We ran r²SCAN+rVV10 on orthorhombic Br1 I2 Li2 Rb1 (space group Pnma) and found that its net magnetization is 0.00 Bohr magnetons per atom.

We ran r²SCAN+rVV10 on Rb2AgTaSe4 (space group Fddd) and found that its net magnetization is 0.00 Bohr magnetons per atom.

When monoclinic Ag1 Au1 Na2 Se2 (space group C2/m) is calculated with r2SCAN, the net magnetization is 0.00 Bohr magnetons per atom.

When monoclinic Ge1 In1 P1 Si1 (space group Cc) is calculated with r²SCAN+rVV10, the net magnetization is 0.00 Bohr magnetons per atom.

When Ba7La6Mg16Au18Te13 (space group P4/mmm) is calculated with PBEsol, the net magnetization is 0.00 Bohr magnetons per atom.

We ran r2SCAN on monoclinic Au1 Ba1 Cu3 Te2 (space group P2<sub>1</sub>/m) and found that its net magnetization is 0.00 Bohr magnetons per atom.

We ran r2SCAN on MnFeNi4 (space group C2/m) and found that its net magnetization is 1.51 Bohr magnetons per atom.

When Pb2Se7O16 (space group P1) is calculated with PBEsol, the net magnetization is 0.00 Bohr magnetons per atom.

We ran r2SCAN on monoclinic Au1 Cu1 Si1 Te3 (space group P2<sub>1</sub>) and found that its net magnetization is 0.00 Bohr magnetons per atom.

We ran r2SCAN on W2OsN (space group P4/nmm) and found that its net magnetization is 0.00 Bohr magnetons per atom.

When La2GaN3 (space group C2/c) is calculated with r²SCANh, the net magnetization is 0.00 Bohr magnetons per atom.

We ran r2SCAN on monoclinic Ir1 Mg2 O6 Tc1 (space group P2<sub>1</sub>/c) and found that its net magnetization is 0.00 Bohr magnetons per atom.